Computed values

We ran PW6B95-D3(BJ)//ωB97X-D3(BJ) on the gas-phase silylation Cu(dmap)2 + SiHCl3 → Cu(SiCl3)(dmap) + Hdmap (Hdmap: 1-dimethylamino-2-propanol, dmap: 1-dimethylamino-2-propoxide) (remark: not checked against measurements) and found that its transition-state enthalpy (298 K, doublet, step 1 of 2) relative to infinitely separated reactants is 12.8 kJ/mol.

We ran PBE0-D3(BJ)//ωB97X-D3(BJ) on the exchange reaction MoF5(g) + Al(N(CH3)2)3(g) → Mo(N(CH3)2)F4(g) + Al(N(CH3)2)2F(g) (remark: not checked against measurements; a lower saddle may exist) and found that its transition-state enthalpy (298 K, doublet, step 2 of 2) relative to infinitely separated reactants is -177.7 kJ/mol.

We ran PW6B95-D3(BJ)//ωB97X-D3(BJ) on the gas-phase reaction Ru(C2H5)Cp(CO)2 + SiH3OH → Ru(OSiH3)Cp(CO)2 + C2H6 (second reactant: a molecular model of a lone silanol, in its smallest model; surface modeled: silica) (remark: not checked against measurements) and found that its singlet TS enthalpy at 298 K with respect to the isolated reactants (step 1 of 2) is 150.9 kJ/mol.

We ran PW6B95-D3(BJ)//ωB97X-D3(BJ) on the gas-phase reaction MoH2Cp2 + Si(CH3)(OSiH3)3 → MoH2(CH3)Cp + Si(OSiH3)3(cyclo[CHCHCHCHCH]) (second reactant: a molecular model of a methyl; surface modeled: a low-k organosilicate) (remark: not checked against measurements) and found that its singlet TS enthalpy at 298 K with respect to the isolated reactants (step 2 of 2) is 290.3 kJ/mol.

When the gas-phase ligand exchange Rh(EtCp)(CO)2 + AlCl3 → RhCl(CO)2 + Al(EtCp)Cl2 is calculated with PW6B95-D3(BJ)//ωB97X-D3(BJ) (remark: not checked against measurements), the singlet TS enthalpy at 298 K with respect to the isolated reactants (step 1 of 2) is 8.0 kJ/mol.

We ran PBE0-D3(BJ)//ωB97X-D3(BJ) on the gas-phase oxidative addition Rh(EtCp) + CH4 → RhH(EtCp)(CH3) (remark: the same calculation in ωB97M-V missed its lab check on activation energies) and found that its singlet TS enthalpy at 298 K with respect to the isolated reactants (step 2 of 2) is -3.9 kJ/mol.

We ran r²SCAN-D4//ωB97X-D3(BJ) on the gas-phase protolysis Pt(MeCp)(CH3)2Cl + HCl → Pt(MeCp)(CH3)Cl2 + CH4 (remark: the same calculation in ωB97M-V missed its lab check on activation energies) and found that its singlet TS enthalpy at 298 K with respect to the isolated reactants (step 1 of 2) is 107.7 kJ/mol.

We ran CCSD(T)//ωB97X-D3(BJ) on AlH(CH3)2 + TiCl4 → AlH(CH3)Cl + Ti(CH3)Cl3 (gas-phase ligand exchange) (remark: not checked against measurements; DFT didn't confirm the whole path; a lower saddle may exist; part of the path wasn't followed, so the barrier may be higher; its basis overbinds saddles with such heavy atoms, so the barrier is probably too low) and found that its enthalpy of activation at 298 K measured from the separated reactants along the singlet path is -12.6 kJ/mol.

When WHF5 + BH3 → WH2F4 + BH2F (gas-phase ligand exchange) is calculated with PW6B95-D3(BJ)//ωB97X-D3(BJ) (ωB97X-V for some structures) (remark: not checked against measurements), the singlet TS enthalpy at 298 K with respect to the isolated reactants (step 2 of 2) is -61.9 kJ/mol.

When Nb(CH3)3F2 + Al(CH3)3 → Nb(CH3)4F + Al(CH3)2F (gas-phase ligand exchange) is calculated with PW6B95-D3(BJ)//ωB97X-D3(BJ) (remark: not checked against measurements), the singlet TS enthalpy at 298 K with respect to the isolated reactants (step 2 of 2) is 9.0 kJ/mol.

We ran PW6B95-D3(BJ)//ωB97X-D3(BJ) on the gas-phase oxidative addition of H2 to CoH(PF3)3 to form CoH3(PF3)3 (remark: the same calculation in ωB97M-V missed its lab check on activation energies) and found that its singlet TS enthalpy at 298 K with respect to the isolated reactants (step 2 of 2) is -57.4 kJ/mol.

We ran PBE0-D3(BJ)//ωB97X-D3(BJ) on the gas-phase metathesis reaction Cu(C5H7O2)2 + SiCl4 ⟶ Cu(C5H7O2)Cl + SiCl3OC(CH3)(CHC(CH3)(O)) (acac: acetylacetonate) (remark: not checked against measurements) and found that its transition-state enthalpy (298 K, doublet, step 2 of 2) relative to infinitely separated reactants is 29.3 kJ/mol.

When the gas-phase ligand exchange Cu(acac)2 + SiH2I2 → Cu(acac)I + SiH2IOC(CH3)(CHC(CH3)(O)) (acac: acetylacetonate) is calculated with ωB97M-V//ωB97X-D3(BJ) (remark: not checked against measurements; part of the path wasn't followed, so the barrier may be higher), the transition-state enthalpy at 298 K (relative to the separated reactants, doublet path) is 26.2 kJ/mol.

We ran ωB97M-V//ωB97X-D3(BJ) on the gas-phase ligand exchange MoCp2Cl2 + AlH3 → MoHCpCl2 + AlH2Cp (remark: not checked against measurements) and found that its singlet TS enthalpy at 298 K with respect to the isolated reactants (step 2 of 2) is -11.6 kJ/mol.

When the gas-phase ligand exchange Rh(acac)(cod) + Al(CH3)2Cl → Rh(cod)Cl + Al(acac)(CH3)2 (acac: acetylacetonate, cod: 1,5-cyclooctadiene) is calculated with r²SCAN-D4//ωB97X-D3(BJ) (remark: not checked against measurements), the singlet TS enthalpy at 298 K with respect to the isolated reactants (step 2 of 2) is -73.9 kJ/mol.

When ZrCl4 + SiF4 → ZrCl3F + SiClF3 (gas-phase ligand exchange) is calculated with r²SCAN-D4//ωB97X-D3(BJ) (remark: not checked against measurements; part of the path wasn't followed, so the barrier may be higher), the enthalpy of activation at 298 K measured from the separated reactants along the singlet path is 61.9 kJ/mol.

We ran ωB97M-V//ωB97X-D3(BJ) on the gas-phase ligand exchange Rh(EtCp)(cod) + Al(CH3)3 → Rh(CH3)(cod) + Al(EtCp)(CH3)2 (cod: 1,5-cyclooctadiene) (remark: not checked against measurements) and found that its singlet TS enthalpy at 298 K with respect to the isolated reactants (step 1 of 2) is 76.9 kJ/mol.

We ran PBE0-D3(BJ)//ωB97X-D3(BJ) on the gas-phase ligand exchange Ir(acac)(cod) + Al(CH3)3 → Ir(CH3)(cod) + Al(acac)(CH3)2 (acac: acetylacetonate, cod: 1,5-cyclooctadiene) (remark: not checked against measurements; a lower saddle may exist) and found that its singlet TS enthalpy at 298 K with respect to the isolated reactants (step 1 of 2) is -50.0 kJ/mol.

We ran PW6B95-D3(BJ)//ωB97X-D3(BJ) on the gas-phase oxidative addition of Cl2 to RhCl(CO) to form RhCl3(CO) (remark: the same calculation in ωB97M-V missed its lab check on activation energies; DFT didn't confirm the whole path; spin-contaminated; a lower saddle may exist; part of the path wasn't followed, so the barrier may be higher) and found that its enthalpy of activation at 298 K measured from the separated reactants along the singlet path is -66.8 kJ/mol.

When the gas-phase ligand exchange Cu(dmap)2 + SiH2I2 → Cu(dmap)I + SiH2IOCH(CH2N(CH3)2)(CH3) (dmap: 1-dimethylamino-2-propoxide) is calculated with ωB97M-V//ωB97X-D3(BJ) (remark: not checked against measurements; part of the path wasn't followed, so the barrier may be higher), the transition-state enthalpy at 298 K (relative to the separated reactants, doublet path) is -58.2 kJ/mol.

When the gas-phase oxidative addition of N2H4 to RhCl3 to form Rh(NH2)2Cl3 is calculated with PW6B95-D3(BJ)//ωB97X-D3(BJ) (remark: the same calculation in ωB97M-V missed its lab check on activation energies; a ground state's spin is unsure; spin-contaminated), the singlet TS enthalpy at 298 K with respect to the isolated reactants (step 2 of 2) is -2.1 kJ/mol.

We ran PW6B95-D3(BJ)//ωB97X-D3(BJ) on the gas-phase protolysis Ru(dmpd)2 + HI → Ru(dmpd)I + Hdmpd (Hdmpd: 2,4-dimethyl-1,3-pentadiene, dmpd: 2,4-dimethylpentadienyl) (remark: the same calculation in ωB97M-V missed its lab check on activation energies) and found that its singlet TS enthalpy at 298 K with respect to the isolated reactants (step 1 of 2) is 0.9 kJ/mol.

When IrCl(CO)3 + SiH2Cl2 → Ir(SiHCl2)(CO)3 + HCl (silylation, gas phase) is calculated with PBE0-D3(BJ)//ωB97X-D3(BJ) (remark: not checked against measurements), the singlet TS enthalpy at 298 K with respect to the isolated reactants (step 1 of 2) is 8.3 kJ/mol.

We ran PW6B95-D3(BJ)//ωB97X-D3(BJ) on PtF6 + BCl3 → PtClF5 + BCl2F (gas-phase ligand exchange) (remark: not checked against measurements; strong spin-orbit coupling is left out) and found that its TS enthalpy at 298 K vs. separated reactants (triplet path, step 2 of 2) is -52.9 kJ/mol.

When the gas-phase protolysis PtF6 + HBr → PtBrF5 + HF is calculated with ωB97M-V//ωB97X-D3(BJ) (remark: this method missed its lab check on activation energies; strong spin-orbit coupling is left out), the TS enthalpy at 298 K vs. separated reactants (triplet path, step 2 of 2) is -93.6 kJ/mol.

We ran ωB97M-V//ωB97X-D3(BJ) on the gas-phase ligand exchange WCl6 + Al(N(CH3)2)3 → W(N(CH3)2)Cl5 + Al(N(CH3)2)2Cl (remark: not checked against measurements) and found that its singlet TS enthalpy at 298 K with respect to the isolated reactants (step 2 of 2) is -51.0 kJ/mol.

When the gas-phase conversion of W(NH2)2Cl4 to W(NH2)3Cl3 via protonolysis by NH3 with release of HCl is calculated with PW6B95-D3(BJ)//ωB97X-D3(BJ) (remark: the same calculation in ωB97M-V missed its lab check on activation energies), the singlet TS enthalpy at 298 K with respect to the isolated reactants (step 1 of 2) is 27.0 kJ/mol.

We ran ωB97M-V//ωB97X-D3(BJ) on the gas-phase ligand exchange ZrF4 + SiCl4 → ZrClF3 + SiCl3F (remark: not checked against measurements; part of the path wasn't followed, so the barrier may be higher) and found that its enthalpy of activation at 298 K measured from the separated reactants along the singlet path is 43.1 kJ/mol.

We ran ωB97M-V//ωB97X-D3(BJ) on Co(CH2CHCH2)(CO)3 + SiCl4 → CoCl(CO)3 + SiCl3CH2CHCH2 (gas-phase ligand exchange) (remark: not checked against measurements) and found that its singlet TS enthalpy at 298 K with respect to the isolated reactants (step 1 of 2) is 156.8 kJ/mol.

When the gas-phase protolysis IrCl3 + N2H4 → Ir(NH2NH)Cl2 + HCl is calculated with ωB97M-V//ωB97X-D3(BJ) (remark: this method missed its lab check on activation energies; strong spin-orbit coupling is left out), the TS enthalpy at 298 K vs. separated reactants (triplet path, step 2 of 2) is -69.4 kJ/mol.